Calculated properties

DFT-HSE06 gives monoclinic ordered In₀.₇₅Ga₀.₂₅P₀.₇₅As₀.₂₅ (Cm, No. 8) (-2.4% (001) biaxial strain) a calculated lowest direct bandgap of 1.166 eV, a strain-induced change in total energy of 11.30 meV atom⁻¹ and an avg. in-plane stress (+ = tension) of -3.097 GPa.

B1WC predicts that rhombohedral ordered Mg₀.₅Cd₀.₂₅Zn₀.₂₅Te (R3m, No. 160) has a calculated lowest direct bandgap of 2.066 eV.

DFT (LDA) gives BaBiO2I (I4mm) a calculated lowest direct bandgap of 2.095 eV.

DFT (LDA) predicts that Ti7MnGe4 (C2/m) (+0.8% biaxial strain in the (001) plane) has a density of states within about 0.4 eV of the Fermi energy of 0.739 states/eV per atom.

PET-OMat-S (machine-learned potential) predicts that rhombohedral AgCaBaNaBr₆ (R3, No. 146) has a compression modulus of 20 GPa.

HISS gives orthorhombic CuRuZr₄ (Cmmm, No. 65) (+1% (100) biaxial strain) a density of states within about 0.2 eV of the Fermi energy of 0.499 states/eV per atom, a strain-induced change in total energy of 2.703 meV atom⁻¹ and an avg. in-plane stress (+ = tension) of 2.201 GPa.

DFT-r2SCAN gives Pb2CdSSe2 (Imm2) (remark: doubtful) a directionally averaged hole effective mass (harmonic mean) of 0.306 m₀.

DFT-PBEsol gives orthorhombic CuV₃ (Cmmm, No. 65) (lattice parameters set to V₃Pd values) an electron-phonon coupling constant λ of 0.970 and a conduction-electron mean free path at room temperature of 2.357 nm.

DFT-r2SCAN gives orthorhombic ZrSc₂N₂ (Immm, No. 71) a density of states within about 0.4 eV of the Fermi energy of 0.463 states/eV per atom.

DFT-HSE06 gives TiTaNi2Si2 (Amm2) a density of states within about 0.2 eV of the Fermi energy of 0.351 states/eV per atom.

DFT-PBEsol predicts that orthorhombic AlZnLu (Imma, No. 74) (remark: without LO-TO splitting) has a top zone-centre optical mode of 377 cm⁻¹.

SCAN+rVV10 predicts that tetragonal BiCsFr₂H₂F₄ (I4/mmm, No. 139) has an electron effective mass m* of 1.13 m₀.

DFT-r2SCAN gives monoclinic Al₃Zr₆CN₂ (C2/m, No. 12) a heat of formation of -1.04 eV per atom.

DFT-HSE06 predicts that monoclinic Sn₂Pb₃MgTe₆ (C2/m, No. 12) (P = 8 GPa) has a calculated lowest direct bandgap of 0.594 eV.

DFT-r2SCAN gives monoclinic Li₃BrICl (Cc, No. 9) (-0.75% (100) biaxial strain) a lowest zone-centre optic mode frequency (negative when imaginary) of 37.06 cm⁻¹, an ε_∞ (isotropic average) of 2.773 and an orientationally averaged refractive index in the long-wavelength limit of 1.665.

r²SCAN+SOC predicts that Na4KH5 (R-3m) (remark: doubtful) has an electron effective mass m* of 0.57 m₀.

rVV10 predicts that triclinic LiSe₈ (P-1, No. 2) has a lowest zone-centre optic mode frequency (negative when imaginary) of 28.03 cm⁻¹.

DFT-r2SCAN gives monoclinic ordered Sc₀.₅Al₀.₂₅Ga₀.₂₅N (C2/m, No. 12) a heat of formation of -1.44 eV per atom.

rSCAN predicts that cubic AlCr (Pm-3m, No. 221) (remark: not the ground state) has a magnetic moment per atom of 1.42 Bohr magnetons per atom.

DFT-PBEsol gives orthorhombic ScLuCsF₇ (Amm2, No. 38) (remark: doubtful) a directionally averaged hole effective mass (harmonic mean) of 4.474 m₀.

HSEsol predicts that HgMg3S2Te2 (P3m1) has an electron effective mass m* of 0.18 m₀.

DFT-PBEsol predicts that rhombohedral ordered CdS₀.₇₅Se₀.₁₂₅Te₀.₁₂₅ (R3m, No. 160) (ε = +2% along [0001], all other strain components zero) (remark: without LO-TO splitting) has a top zone-centre optical mode of 282 cm⁻¹.

DFT-r2SCAN gives cubic Fe₄TiSc (F-43m, No. 216) (remark: doubtful) a heat of formation of -0.22 eV per atom.

DFT-HSE06 gives Mo2Ru2CoIrSi6 (Fmm2) a heat of formation of -0.34 eV per atom.